Simulation summary

CeCo4B4-type ErRh4B4 | r²SCAN | maximum ρλ over the transport axes: 16.0 ×10⁻¹⁶ Ω m²
Ag12In3Sn (space group #123) | r²SCAN | maximum ρλ over the transport axes: 11.9 ×10⁻¹⁶ Ω m²
SrNiSn (space group C2/m) | r²SCAN | maximum ρλ over the transport axes: 41.1 ×10⁻¹⁶ Ω m²
La3Cu2Au3 (space group #63) | r²SCAN | maximum ρλ over the transport axes: 28.2 ×10⁻¹⁶ Ω m²
CaLa2Ag (space group #71) | r²SCAN | maximum ρλ over the transport axes: 21.7 ×10⁻¹⁶ Ω m²
LaPd6Ge4 (space group #187) | r²SCAN | maximum ρλ over the transport axes: 22.6 ×10⁻¹⁶ Ω m²
La2Pt6Al (space group P-3m1) | r²SCAN | maximum ρλ over the transport axes: 25.4 ×10⁻¹⁶ Ω m²
Pd9Au2Zn (space group #123) | r²SCAN | maximum ρλ over the transport axes: 9.31 ×10⁻¹⁶ Ω m²